r2SCAN+rVV10 predicts that triclinic C16H13NO4S in P-1 has an energy above the hull (EAH) of 225 meV per atom, an E_coh of 5.15 eV per atom and a theoretical density of 1.56 g/cm³.